Calculated properties

hybrid DFT (HSE06) gives a single germanium vacancy near the boundary between SiO$_2$ and (001) Si$_{0.75}$Ge$_{0.25}$ pseudomorphically strained to silicon (d$_{int}$ = 2.1 Å in Si$_{0.75}$Ge$_{0.25}$ (interface #1), 1NN shell: 1 Ge, 3 Si) (remark: one site in one model; a metastable level; a lower state of another sort isn't counted; this method missed its lab check) a -1/-2 CTL relative to the Si$_{0.75}$Ge$_{0.25}$ VBM of 0.76 eV, an E$_c$ − E(-1/-2), Si$_{0.75}$Ge$_{0.25}$ of 0.16 eV, a -1/-2 CTL referenced to the VBM of amorphous SiO$_2$ of 4.50 eV and an E$_C$ − E$_t$ (-1/-2, a-SiO$_2$) of 2.97 eV.
TASK predicts that an O vacancy with added 2 H near the interface of HfO2/SiO2 on Si0.75Ge0.25(001) strained to Si (distance to interface 1: 0.1 Å, in the a-SiO$_2$ that adjoins the (001)-oriented top surface of Si$_{0.75}$Ge$_{0.25}$ there) (remark: one site in one model; one charge is only metastable; the passivant doesn't stay bonded at the defect; its depth differs with its charge; the same calculation in HSE06 missed its lab check) has a +2/0 CTL relative to the Si$_{0.75}$Ge$_{0.25}$ VBM of -1.78 eV.
hybrid DFT (HSE06) predicts that a Si vacancy (V_Si) near the interface of a coherent Si$_{0.75}$Ge$_{0.25}$ film on Si(001) (distance from interface 1 into Si$_{0.75}$Ge$_{0.25}$ = 2.1 Å, 4 bonds to Si) (remark: one site in one model; a nearby site is lower; a lower state of another sort isn't counted; this method missed its lab check) has a 0/-1 CTL relative to the Si$_{0.75}$Ge$_{0.25}$ VBM of 0.54 eV, an E$_c$ − E(0/-1), Si$_{0.75}$Ge$_{0.25}$ of 0.37 eV, a (0/-1) charge transition level above the Si VBM of 0.80 eV and a (0/-1) charge transition level below the CBM of Si of 0.32 eV.